Simulation summary

Within r²SCAN ΔSCF on r²SCAN+rVV10 geometries, an O atom (in C6H20Hf2N3O3; bonded to H and Hf; accepting an H bond from O) of the adsorbed product of the step Hf-O-H* + Hf(NMe2)4 → Hf-O-Hf(NMe2)3* + HNMe2 (earlier: HfCl4 binds at O-H and loses Cl as HCl, then H2O replaces the grafted group's Cl with OH, releasing HCl (three times)) on α-cristobalite SiO2(101) surface with 4.9 single silanol groups per nm² (surface concentration Γ = 0.61 nm⁻²) (remark: its lab check passed, but had no case like this; the product may have lower forms) is found to have a binding energy Eb of the oxygen 1s level with respect to the vacuum level of the surface without adsorbates (calibrated to one measured line) of 537.92 eV, an O 1s binding energy shift relative to the substrate peak of -0.05 eV, an initial-state contribution to the O 1s core-level shift relative to the substrate peak of 0.01 eV and a final-state contribution to the O 1s core-level shift relative to the substrate peak of -0.06 eV.

Within PBEsol ΔSCF on r²SCAN+rVV10 geometries, a surface O atom (bonded to 2 Hf, and to Hf of the adsorbate; 0.6 Å below the adsorbate-free surface's top heavy atom; one of 2 alike) beside the adsorbed product of the step O-H* + Hf(NMe2)4 → O-Hf(NMe2)3* + HNMe2 on HfO2(001) (monoclinic, hydroxylated, bridging OH at 7.6 nm⁻²) (surface concentration Γ = 0.95 nm⁻²) (remark: its lab check passed, but had no case like this; the product may have lower forms) is found to have a binding energy Eb of the oxygen 1s level with respect to the vacuum level of the surface without adsorbates (calibrated to one measured line) of 534.98 eV and an O 1s binding energy shift relative to the substrate peak of -0.43 eV.